At the r2SCAN-D4/SMD//B3LYP-D4 level, the Si etch reaction in which HF$_{2}$⁻(aq) accompanied by NH$_{4}$⁺(aq) cleaves the Si-Si bond of the model cluster Si(SiH$_{3}$)$_{3}$-SiH$_{3}$ (microsolvated by 3 additional H2O, c(preassociated etchant) = 1 mol/L, direct path without an adduct) (remark: this method missed its lab check) shows a Gibbs free energy of activation ΔG‡ at 25 °C for the greatest climb from the reactants or any previously reached minimum of 143.4 kJ mol⁻¹ and a log₁₀(k$_{TST}$/s⁻¹) per bond (25 °C, [preassociated etchant] = 1 M) of -12.3.
At the r2SCAN-D4/SMD//B3LYP-D4 level, the cleavage of the Hf-O bond in Hf(OSiH$_{3}$)$_{2}$(OH)-OSiH$_{3}$ (a model cluster for Hf silicate) by aqueous HCl (route starting with metal binding of the new group, in 1 M pre-associated etchant with 3 extra explicit solvent waters) (remark: this method missed its lab check; the metal has fewer neighbors than in many solids, so may react far more easily than its film; the metal may hold too few waters; ωB97M-V's barriers on metals are below measured ones; forms with a further bridge, which can be much lower, were left out) shows a Gibbs free energy of activation ΔG‡ at 25 °C for the greatest climb from the reactants or any previously reached minimum of 71.3 kJ mol⁻¹ and a log₁₀(k$_{TST}$/s⁻¹) per bond (25 °C, [preassociated etchant] = 1 M) of 0.3.
According to r2SCAN-D4/SMD//B3LYP-D4, the aqueous cleavage of the Si-Si bond of Si(OH)3-Si(SiH3)2GeH3 (a cluster model of SiGe) by water (3 further explicit waters, in pure water, associative path) (remark: this method missed its lab check) has a Gibbs free energy of activation ΔG‡ at 25 °C for the greatest climb from the reactants or any previously reached minimum of 67.1 kJ mol⁻¹ and a log10 of the Eyring rate constant per bond (s⁻¹) in pure water at 25 °C of 1.0.
According to r2SCAN-D4/SMD//B3LYP-D4, the oxidation of the Si–Si bond in the silicon cluster model SiH(SiH$_{3}$)F-SiH$_{3}$ by ClO⁻ in aqueous solution (extra explicit H2O: 3, etchant: 1 mol/L, reaction type: multistep oxidation) (remark: this method missed its lab check; only the oxidant's O transfer was searched, and its Cl transfer may be much faster) has a Gibbs free energy of activation ΔG‡ at 25 °C for the greatest climb from the reactants or any previously reached minimum of 34.5 kJ mol⁻¹ and a log10 of the per-bond transition state theory rate in s⁻¹ at 25 °C in 1 M etchant of 6.8.